tetragonal PdRuTi₄ (P4/mmm, no. 123), -3% biaxial strain in the (001) plane, other dimensions held
functional: HISS
ΔE vs. the undeformed cell: 38.23 meV per atom
mean in-plane stress (negative in compression): -14.42 GPa